DFT results

PBEsol predicts that the point defect V_{Pt}[0] in B20 AlPt in P2_13 (Al-rich environment, 32 atoms per supercell) has an E_form of 0.09 eV.
PBE predicts that a neutral O vacancy (next to 2 Al and 2 Co) in Co2AlO4 in Imma (28-atom cell, from the pure elements) has an E_form of 4.66 eV.
PBEsol predicts that the point defect V_{Ag}[0] in AgAs2CuS2 in Pmn2_1 (24-atom simulation cell, with respect to the elemental phases) (remark: doubtful: it includes the strain energy of another functional's geometry) has an E_form of 0.33 eV.
r²SCAN+rVV10 predicts that the point defect O_{i}[0] in AsB6Ga in C2 (32-atom simulation cell, with respect to the elemental phases) (remark: doubtful: it includes the strain energy of another functional's geometry) has an E_form of -1.46 eV.